Simulation summary

r2SCAN meta-GGA predicts that Al2Tc2GeSi (space group #99) has an E_form of -0.54 eV/atom. r2SCAN meta-GGA predicts that InThPo (space group #129) has an atomic volume of 31.3 Å3/atom. r2SCAN meta-GGA predicts that Mo2BaAs2 (space group #71) has a density of states at the Fermi level of 0.41 per eV per atom. VASP (PBEsol with hybrid band edges) gives WS2 grown at 1100 °C (anion share 0.9) with Nb at a doping level of 10^20 cm⁻³ (remark: an upper limit) a log₁₀ of the concentration of compensating charges in cm⁻³ of 12. HSE (25% exact exchange in Si, 33% in Ge) defect energies in mass action gives Ga-doped Ge with a doping level of 10^20.08 cm⁻³ and a growth temperature of 800 °C (remark: an upper limit) a log₁₀ of the concentration of compensating charges in cm⁻³ of 12. HSE06 hybrid DFT gives ArHgAs4O6 (space group #191) a calculated band gap Eg of 2.29 eV. VASP (PBE, half hole) predicts that the H3CO–Si(NH)–CH2–Si–H dimer under +1.5% strain has an O 1s XPS peak shift of 0.22 eV and a ΔEB(Si 2p) of the left atom of 1.14 eV. r2SCAN meta-GGA predicts that Cu9K2S6 (space group #38) has a calculated band gap Eg of 0.00 eV. Our DFT code (PBE) with saddles gives Cu with 0.12% In, 120 nm grains and Σ5(310) boundaries a host-metal activation energy in the covered boundary of 1.07 eV, a solute concentration in the grain interior of 0.025 at%, a segregation energy E_seg of -0.846 eV and a log10 TTF (hours) of 4.29. HSE06 hybrid DFT predicts that As2TeS2 (space group P21/c) has a calculated minimum direct energy gap of 2.10 eV. r2SCAN+rVV10 gives cadmium thiogallate (space group #121) a ρ of 4.07 g/cm³, an energy relative to competing phases of 20 meV/atom and an energy of cohesion of 3.64 eV/atom. When CdGa2S4 (defect chalcopyrite, I-4) is measured, the density is 4.03 g/cm³. VASP (HSE06 on PBE+U geometries) predicts that Sb-doped Al6Ga30N36 has a defect level position above Ev of 1.304 eV, a classical barrier for hole capture of 0.666 eV, an emitted photon energy hν of 1.98 eV and a rate coefficient for radiative electron capture of 2.18 10⁻¹³ cm³/s. HSE06 hybrid DFT gives arsenic oxychloride (space group #14) a calculated minimum direct energy gap of 4.82 eV. HSE (33% exact exchange) with PBEsol spin-orbit shift predicts that GaAs, doped with 10^20.58 cm⁻³ Be, grown at 900 °C with anion share 0.6 has an acceptor level measured from the valence-band edge of 0.0205 eV. r2SCAN+rVV10 predicts that Ge3O5F2(001) surface (space group #71) has a γ_surf of 0.17 J m-2. r2SCAN meta-GGA gives DyScS3 (space group Pnma) a K0 of 82 GPa.